{"compound": "cubic Ag2O", "space_group": "Pn-3m", "system": "(111) surface, 10.9 Å film", "method": "PBE+D3(BJ)", "remark": "doubtful: it includes the strain energy of another functional's geometry", "surface energy γ [J/m2]": 0.74}
{"compound": "rock-salt SrSe", "space_group": "Fm3̄m, No. 225", "system": "substitutional As on the Se site, 1 in 16", "method": "r2SCAN meta-GGA", "net spin magnetisation per cell [μB]": 0.999, "largest local magnetic moment (spin contribution) [μB]": 0.304}
{"compound": "InGaP2", "space_group": "Pmn21", "system": "(100) surface, 8.0 Å film", "method": "DFT (PBEsol)", "nearest-neighbor distance averaged over all atoms [Å]": 2.374, "film thickness t from the outermost nuclear positions [Å]": 6.648, "smallest interatomic separation [Å]": 2.299}
{"compound": "GeSi11", "space_group": "P3m1", "system": "neutral Si vacancy (site 10 of 11), 36-atom cell", "method": "DFT (PBE)", "remark": "doubtful", "net spin magnetisation per cell [μB]": 0.123, "largest local magnetic moment (spin contribution) [μB]": 0.024}